[RPBE//rev-vdW-DF2] an adlayer of Cp on Si-terminated hexagonal MoSi2(10-11), 1.07 nm² cell (remark: not checked against measurements): mean formation energy per adsorbate (0.9 per nm², against CH4(g) and H2(g)) = 6.74 eV, mean formation energy per adsorbate (1.9 per nm², against CH4(g) and H2(g)) = 6.86 eV, mean formation energy per adsorbate (2.8 per nm², against CH4(g) and H2(g)) = 7.26 eV, mean formation energy per adsorbate (3.7 per nm², against CH4(g) and H2(g)) = 7.28 eV, mean formation energy per adsorbate (5.6 per nm², against CH4(g) and H2(g)) = 8.08 eV